DD-PBE0 on HSE06 geometries run on MgO, Ag_Mg center, charge +1, spin 1, about Oh symmetry, nucleus: O with 5 Mg at 2.11 to 2.13 Å and 1 Ag at 2.15 Å, 2.15 Å from the atom with the most spin, mean of 6 alike finished: isotropic ¹⁷O hyperfine coupling a = -27.9 MHz, axial ¹⁷O hyperfine coupling b (A∥ = a + 2b) = -16.8 MHz, quadrupole coupling eQVzz/h of ¹⁷O = -4.73 MHz, net spin on the atom (in its Voronoi cell) = 0.188 electrons
r²SCAN run on amorphous In-Zn mixed oxide with a molar In-to-Zn ratio of 1:1, In atom (bonded to 5 O; to 6 O without the defect; 2.83 Å from the defect) at an O vacancy with one H 2.0 Å away (charge -1; as H on metal; the missing O was bonded to 3 In and 1 Zn; the metals nearest to the vacant site are Zn at 1.5 Å, In at 2.0 Å, In at 2.3 Å, In at 2.8 Å and In at 3.0 Å) (remark: not checked against measurements; a learned potential made the glass; it may ionize in a larger cell; metals trap two of the electrons, and in HSE06 such forms are almost never as stable as charge +1; without the cell's charged background, about 0.2 eV higher per unit of positive charge; with the core hole its sign may differ) finished: initial-state In 1s binding-energy shift (relative to its element's mean in the defect-free film) = 0.09 eV, initial-state In 1s binding-energy shift (relative to the same atom without the defect) = -0.04 eV
RPBE run on Ge, O_i-F_i associate, at the measured lattice, charge -1, Cs symmetry (remark: the cell may be too small) finished: mean distance from O to 2 Ge neighbours (for the defect's O, 64-site cell, one k-point) = 1.803 Å, bond length F-Ge (the shortest at the defect, 64-site cell, one k-point) = 2.337 Å
r²SCAN on r²SCAN+rVV10 geometries run on clean C54-TiSi2(001), N atom (bonded to C and W, and to Ti of the surface) of intact adsorbed W(NtBu)2(NMe2)2, coverage 0.64 per nm² (remark: the thin slab distorts; the surface is metastable, as it has a lower form; partly dissociated, with a bond stretched by over 18%; a bond of the surface opens) finished: Bader charge of N (ground state) = -1.26 e, Bader charge of N (with the core hole, counting its charge) = -1.20 e, adsorbate's gain of Bader electrons with the core hole (which overstates the charge transfer) = 0.82
r²SCAN+rVV10 run on 2H-MoSe2, Mn_i center finished: distance from the Mn atom to its nearest neighbour, Se (charge +2) = 2.55 Å, distance from the Mn atom to its nearest neighbour, Se (charge +1) = 2.55 Å, distance from the Mn atom to its nearest neighbour, Se (charge -1) = 2.30 Å
LAK on r²SCAN geometries run on amorphous In-Ga mixed oxide with a molar In-to-Ga ratio of 3:1, O atom (bonded to 2 In and 1 Ga; to 3 In and 1 Ga without the defect; 2.11 Å from the defect) at interstitial H (charge +1; as a hydroxyl; nearest metals Ga at 2.5 Å, In at 2.5 Å, In at 2.6 Å, In at 2.6 Å and In at 3.1 Å) (remark: such values missed their lab check; a learned potential made the glass) finished: quadrupole coupling C_Q of ¹⁷O = 3.37 MHz
DD-PBE0 + transition-state theory with r²SCAN prefactors run on (N2)_i in a-InGaO (In:Ga = 1:5), mean over sites beside voids (remark: a learned potential made the glass; not checked against measurements; a lower hop is often missed; one hop doesn't show how mobile it is) finished: log10 of the lowest-barrier hop's rate per second (charge 0, N2 moves to another place, at 100 °C) = -15.0, log10 of the lowest-barrier hop's rate per second (charge 0, N2 moves to another place, at 250 °C) = -7.2, log10 of the lowest-barrier hop's rate per second (charge 0, N2 moves to another place, at 400 °C) = -2.9
HSE06 run on α-Al2O3 (R-3c), C on Al's site next to Y on Al's site, charge 0, spin 1/2, about C1 symmetry, nucleus: Al with 6 O at 1.78 to 2.18 Å, 3.16 Å from the atom with the most spin, mean of 2 alike (remark: the isotropic part lacks core polarization) finished: isotropic ²⁷Al hyperfine coupling a = 14.7 MHz, axial ²⁷Al hyperfine coupling b (A∥ = a + 2b) = 1.38 MHz